First-principles data

triclinic C14H22O4 (P-1, no. 2) / r2SCAN+rVV10 / electrons per atom (filled shells, C 2p) 2.8 / band centre from the valence band top (filled shells, C 2p) -4.96 eV / electrons per atom (filled shells, H 1s) 0.7 / band centre from the valence band top (filled shells, H 1s) -5.07 eV / electrons per atom (filled shells, O 2p) 4.5 / band centre from the valence band top (filled shells, O 2p) -4.33 eV
rhombohedral GaAg3Y4 (R-3m, no. 166) / r2SCAN / plasma frequency 3.81 eV / rms Fermi velocity 4.31 ×10⁵ m/s / resistivity times mean free path 15.8 ×10⁻¹⁶ Ω m² / lowest plasma frequency 3.76 eV / highest plasma frequency 3.90 eV / resistivity times mean free path along best axis 15.3 ×10⁻¹⁶ Ω m²